Simulation summary

otherwise H-terminated Si(110), band of the wag of AsH2 bonded to Ge (mixed with the bend of GeH bonded to Ge and two Si; rock of AsH2 bonded to Ge; one mode per cell) at the reacting site after the step AsH3(g) → AsH2* + H* (at two bonded surface atoms (bare Ge and bare Ge)), 1.3 nm² cell / DFT-PBEsol (remark: not checked against measurements; the product may have lower forms; rough, from few k-points) / infrared band strength per cell, summed over the two in-plane axes: 150 km/mol
(101)-oriented alpha-cristobalite SiO₂ with 4.9 Q3 Si-OH surface sites per nm², band of the rock of CH3 bonded to O (4 modes per cell) at the reacting site after the step O-H* + SiPh(OMe)3 → O-SiPh(OMe)2* + MeOH, 1.6 nm² cell / DFT-PBEsol (remark: not checked against measurements; another conformer than in r2SCAN+rVV10; the product may have lower forms) / IR intensity per cell from the dynamic dipole normal to the surface: 40 km/mol
pristine Ru(0001), band of the skeletal bend at N bonded to two C and two Ru (mixed with the rock of CH3 bonded to N; symmetric Ru-N stretch of N bonded to two C and two Ru; the highest in wavenumber of 3 such; one mode per cell) at the reacting site before the step NMe2* → MeN=CH2* + H* (earlier: NMe2 is adsorbed alone), 1.0 nm² cell / DFT-PBEsol (remark: not checked against measurements) / IR intensity per cell from the dynamic dipole normal to the surface: 0.2 km/mol
amorphous Si₃N₄ at surface coverages of 4.3 nm⁻² for NH₂ and 4.3 nm⁻² for NH, band of the antisymmetric N-H stretch of NH2 bonded to Si (the higher in wavenumber of 2 such; one mode per cell) at the reacting site after the step N-H* + SiMe3(NMe2) → N-SiMe3* + HNMe2, 1.2 nm² cell / rev-vdW-DF2 (remark: not checked against measurements; one small patch, and a learned potential made the glass; the product may have lower forms) / IR intensity per cell from the dynamic dipole normal to the surface: 2.1 km/mol